DFT results

- ordered Sn0.25Ge0.75C, nanosheet: HSE06 hybrid DFT (remark: doubtful: it includes the strain energy of another functional's geometry) mixing energy relative to isostructural GeC and SnC sheets 43.00 meV per atom